Computed values

Compound & System & Method & Remark & Optical effective mass of the electrons [m_e] & Unscreened plasma energy [eV] \\
\hline
InSb:Si (F-43m, N_Si = 9.0×10²⁰ cm⁻³, 6.25% of In sites) & periodic array of neutral dopants, at the undoped r2SCAN+rVV10 lattice, no spin-orbit coupling & TASK on r²SCAN geometries & the same calculation in HSE06 missed its lab check; the sampled k-points may miss some valleys & 0.218 & 2.39 \\
CdTe (F-43m) with Br on 6.25% of the Te sites (9.0×10²⁰ cm⁻³) & periodic array of neutral dopants, at the undoped r2SCAN+rVV10 lattice, no spin-orbit coupling & HSE06 on r²SCAN geometries & this method missed its lab check; the sampled k-points may miss some valleys & 0.365 & 1.85 \\
Zn2SnO4 (P4122) with 6.25% of the O sites occupied by F (3.1×10²¹ cm⁻³) & periodic array of neutral dopants, site beside 3 Zn and 1 Sn, at the undoped r2SCAN lattice, site symmetry 1, no spin-orbit coupling & r2SCAN meta-GGA & the same calculation in HSE06 missed its lab check; another form is close in energy, and other methods may prefer it & 0.616 & 2.63 \\